r²SCAN+rVV10 run on LiBaPb11 (space group #12) finished: net moment = 0.00 μB per atom